DFT results

With rev-vdW-DF2 with spin-orbit coupling, we obtain for a rhombohedral-stacked WS2 bilayer in the AbA BcB configuration (sites labeled bottom to top, uppercase for anions, carriers induced equally by top and bottom gates, Fermi-Dirac occupations at 300 K, frozen geometry, potential in the vacuum above minus that below, each extrapolated to midway between the highest and lowest atoms) (remark: the same calculation in r2SCAN+rVV10 missed its lab check) a potential step ΔV at 3×10¹³ cm⁻² electron doping of -18.6 mV.